DFT results

Compound; Symmetry; Case; Functional; Calculated band-gap energy [eV]
TaNbO5(010) surface; P2_1/m, monoclinic; 3.8 Å thick; HSE06@PBE; 4.7
Cs2PdTe2; Pbam; -; r2SCAN; 1.2
ZrS2IBr; P-1, triclinic; -; r²SCAN+D3(BJ); 1.6
Al5Se8; -; thin film exposing the (001) face, thickness ~10 Å, S replacing the outermost Se atoms; PBEsol; 0.0